First-principles data

compound, method, remark, result
single copper adatom on a bare MgO(100) surface, r²SCAN+rVV10, -, distance to the nearest O atom (at its lowest site) 1.91 Å; height above the clean surface's outermost atom (at its lowest site) 1.96 Å; Bader charge (at its lowest site) -0.15 e; magnitude of its Hirshfeld spin moment (at its lowest site) 0.77 μB
single Mo adatom on W(110)-(2×1)-O with 0.5 ML of O in threefold hollow sites, r²SCAN+rVV10, "the adatom is metastable, as it's lower once it enters or rearranges the surface", distance to the nearest O atom (at its lowest site) 2.13 Å; height above the clean surface's outermost atom (at its lowest site) 0.70 Å; Bader charge (at its lowest site) 0.35 e; magnitude of its Hirshfeld spin moment (at its lowest site) 0.00 μB
isolated Ag adatom on O-terminated TiN(111) (a full O monolayer in place of the next N layer), r²SCAN+rVV10, an idealized termination, distance to the nearest O atom (at the easiest hop's saddle) 2.29 Å; height above the clean surface's outermost atom (at the easiest hop's saddle) 1.80 Å; Bader charge (at the easiest hop's saddle) 0.72 e; magnitude of its Hirshfeld spin moment (at the easiest hop's saddle) 0.00 μB
"single Mo adatom on Mo(110), with half a layer of O in threefold hollows (2×1)", r²SCAN+rVV10, -, distance to the nearest O atom (at the easiest hop's saddle) 2.02 Å; height above the clean surface's outermost atom (at the easiest hop's saddle) 0.84 Å; Bader charge (at the easiest hop's saddle) 0.83 e; magnitude of its Hirshfeld spin moment (at the easiest hop's saddle) 1.71 μB